First-principles data

I4/m Ti5Se4(110) on Fm-3m KH(100) was studied in r2SCAN+rVV10, where its shortest distance across equals 1.86 Å and its interface dipole equals 2.03 eV.
an Im$\bar{3}$m tungsten(110)/P2$_1$2$_1$2$_1$ silver metagermanate (011) stack was studied in r2SCAN+rVV10, where its shortest distance across equals 1.98 Å and its interface dipole equals -0.11 eV.
a Pbcn dimolybdenum carbide (010)/R$\bar{3}$ magnesium titanate (10$\bar{1}$4) stack was studied in r2SCAN+rVV10, where its shortest distance across equals 2.06 Å and its interface dipole equals 0.34 eV.
Within r2SCAN+rVV10, a P6$_3$/mmc titanium(0001)/C2/m Ni$_3$Sn$_4$(100) stack is found to have a shortest distance across of 2.38 Å.
Cmc21 Rb2S3(110) on Fd-3m Si(111) was studied in r2SCAN+rVV10, where its shortest distance across equals 2.24 Å.
Within r2SCAN+rVV10, P4/nmm ZrSiSe(001) on P63/mmc K3Sb(0001) is found to have a shortest distance across of 3.29 Å and an interface dipole of 2.66 eV.
an I4/mmm titanium trialuminide (001)/Cmc2$_1$ Bi$_2$GeO$_5$(100) stack was studied in r2SCAN+rVV10, where its shortest distance across equals 1.80 Å and its interface dipole equals -1.71 eV.
Within r2SCAN+rVV10, a Fm$\bar{3}$m tantalum carbide (100)/P2/c scandium tantalate (010) stack is found to have a shortest distance across of 2.18 Å and an interface dipole of 0.47 eV.
a P4/mbm Nb$_3$B$_2$(110)/I4/mmm Sr$_4$P$_2$O(001) stack was studied in r2SCAN+rVV10, where its shortest distance across equals 2.57 Å and its interface dipole equals 1.28 eV.
a P6$_3$/mmc Ti$_2$AlN(0001)/P6$_3$/mmc Al$_5$C$_3$N(0001) stack was studied in r2SCAN+rVV10, where its shortest distance across equals 2.49 Å and its interface dipole equals 2.06 eV.
Within r2SCAN+rVV10, a Fm$\bar{3}$m nickel(100)/I4/mmm Sr$_3$Ti$_2$O$_7$(001) stack is found to have a shortest distance across of 2.01 Å and an interface dipole of 3.15 eV.
a Fm$\bar{3}$m tantalum nitride (100)/I$\bar{4}$2m Cu$_2$CdSiTe$_4$(001) stack was studied in r2SCAN+rVV10, where its shortest distance across equals 1.98 Å and its interface dipole equals -0.75 eV.